First-principles data

ordered In0.5Al0.5As0.5Sb0.5 [R3m] / HISS / computed lowest direct band-gap energy E_dir: 0.633 eV
RbNa2AuO2 [Pnnm], (100) surface, 11.2 Å film / DFT-HSE06 / computed lowest direct band-gap energy E_dir: 2.383 eV
Al2GeTe [I-42d] / DFT-HSE06 / computed lowest direct band-gap energy E_dir: 1.638 eV / harmonic mean of the directional hole effective masses: 0.228 m0
gallium(II) selenide [C2/m], 2D sheet, 1-layer / PBEsol+D3(BJ) / computed lowest direct band-gap energy E_dir: 2.249 eV; vs observed: bulk GaSe (ε, P-6m2): smallest direct gap 2.03 eV (single crystal, 300 K, from excitonic lineshape fit to absorption edge, E perpendicular to c, optical absorption)
SiSn [Pmna], (100) surface, 4.2 Å film, hydrogen-capped / HSEsol+SOC / computed lowest direct band-gap energy E_dir: 2.261 eV
SrAuP (strontium gold phosphide) [P-6m2], (11-20) surface, slab thickness = 4.3 Å / DFT-r2SCAN / computed lowest direct band-gap energy E_dir: 0.397 eV
ordered In0.5Ga0.5Sb [I-42d], (110) surface, slab thickness = 11.2 Å / DFT-HSE06 / computed lowest direct band-gap energy E_dir: 1.064 eV; vs observed: bulk In0.5Ga0.5Sb (alloy, F-43m): band gap 0.43 eV
MgPb4Se5 (magnesium lead selenide) [C2/m], (110) surface, slab thickness = 12.0 Å / DFT-HSE06 / computed lowest direct band-gap energy E_dir: 1.824 eV